First-principles data

## MnF$_2$ [P$\bar{3}$1m]
r2SCAN+U results
calculated E$_{gap}$: 3.44 eV
experimental value: MnF2 (rutile, P42/mnm): band gap = 9.0 eV

## CaMoF6 [Fm-3m], substrate: MgO(001)
r2SCAN results
misfit strain for the best simple lattice match to MgO(001): 0.1 %
misfit strain for the best symmetry-preserving match to MgO(001): 0.1 %
MCIA on MgO(001) (mismatch ≤ 2%): 35 Å²

## Cs$_2$AgAsCl$_6$ [P4mm]
r2SCAN results
ε$_∞$ (r2SCAN): 4.61

## orthorhombic LiGaSe$_2$
r2SCAN+rVV10 results
magnetization M: 0.00 μB/atom

## FeBrCl$_2$ [C2/m]
r2SCAN+U+rVV10 results
ΔH$_f$: -0.92 eV/atom

## NaCd$_4$P$_3$ [R$\bar{3}$m]
DD-RSH-CAM with spin-orbit coupling results
calculated energy by which the lowest direct gap exceeds the band gap with the DD-RSH-CAM functional: 0.00 eV

## Sm2Rh2Pb [P4/mbm]
r2SCAN results
remark: 4f moments left out
magnetization M: 0.00 μB/atom

## Na$_2$AgLaO$_3$ [P4/mmm]
r2SCAN+rVV10 results
calculated E$_{gap}$: 1.50 eV

## LiMnCrS$_4$ [Imma]
PBE results
D$_{calc}$: 3.21 g/cm³
formation energy with respect to competing phases: 19 meV/atom
cohesive energy: 3.94 eV/atom
Fermi-level density of states: 0.04 per eV per atom

## Bi$_2$CoMnO$_6$ [P2$_1$/c]
r2SCAN results
D$_{calc}$: 8.95 g/cm³
cohesive energy: 4.44 eV/atom

## WOCl$_3$ [P$\bar{4}$2$_1$m]
r2SCAN results
ΔH$_f$: -1.44 eV/atom
experimental value: WOCl3 (phase not stated): formation enthalpy = -694.1 kJ/mol (single crystal)

## CsKCa$_2$F$_6$ [P4/mmm]
r2SCAN0 results
magnetization M: 0.00 μB/atom